Simulation summary

With r²SCAN, we obtain for Li9NTe3 (Pm-3m) a calculated smallest direct gap of 2.384 eV.
With RS-DDH, we obtain for RbIBr6 (P-1, #2) a calculated smallest direct gap of 3.432 eV.
Calculations on C16H15 (P-1, #2) with DD-RSH-CAM yield a calculated smallest direct gap of 2.261 eV.
Calculations on Ba2CaSn2O7 (I4/mmm) (at 10 GPa) with HSE yield a calculated smallest direct gap of 5.235 eV.
Calculations on Sc2C3N6 (R-3c, #167) with GGA-PBEsol yield a calculated smallest direct gap of 3.289 eV.
Calculations on scheelite-type PbWO4 (I41/a) with HSE yield a calculated smallest direct gap of 4.415 eV. Measurements on PbWO4 (I41/a) find a band gap of 3.9 eV (scheelite).
Calculations on C18H14O2Se2 (P-1) with HSE06+D3(BJ) yield a calculated smallest direct gap of 1.521 eV.
With LDA (VWN), we obtain for magnesium polonide (F-43m, #216) a calculated smallest direct gap of 0.976 eV.
Calculations on InAl5P6 (C222, #21) (-2.25% biaxial strain in the (001) plane) with r²SCAN+D3(BJ) yield a calculated smallest direct gap of 2.009 eV.
With HSE, we obtain for PbPdSe2O6 (C2/c, #15) (on the lattice of BaPdSe2O6) a calculated smallest direct gap of 3.510 eV and a hole mass (harmonic mean over directions) of 1.550 m_e.
Calculations on AlB5N6 (P3m1) (-2.4% biaxial strain in the (10-10) plane) with GW (G0W0@PBE) yield a calculated smallest direct gap of 6.573 eV.
Calculations on Zn3P2O8 (P-1, #2) with B3PW91 yield a calculated smallest direct gap of 5.720 eV.